Simulation summary

When a C vacancy with 4 N in place of 4 Si beside it near the interface of SiO2 on the polar faces of 4H-SiC (3.8 Å into the 4H-SiC from interface 1, the Si face, (0001), of 4H-SiC against SiO2) is calculated with TASK (remark: one site in one model; one charge is only metastable; includes a wider rearrangement of the stack; the same calculation in HSE06 missed its lab check), the defect level (+4/+3) above EV of 4H-SiC is -0.57 eV.